Simulation summary

According to PBEsol ΔSCF on r2SCAN+rVV10 geometries, a C atom (bonded to 2 F and C) of intact adsorbed hexafluorobutadiene on clean β-Si3N4(0001) surface (0.67 nm⁻² coverage) (remark: its lab check passed, but had no case like this; the surface is metastable, as it has a lower form; at best metastable, as a reacted form is lower; less sure, as electrons probably drifted into a level that the hole pulls down) has a core-level C 1s binding energy (from the vacuum level of the adsorbate-free surface, calibrated to one measured line) of 296.24 eV.
According to PBEsol ΔSCF on r2SCAN+rVV10 geometries, a C atom (bonded to 2 H, C and S) of intact adsorbed HexSH on hydroxylated monoclinic ZrO2(-111), with 4.5 bridging OH per nm² (coverage 0.75 per nm²) (remark: its lab check passed, but had no case like this; at best metastable, as a reacted form is lower) has a core-level C 1s binding energy (from the vacuum level of the adsorbate-free surface, calibrated to one measured line) of 290.27 eV.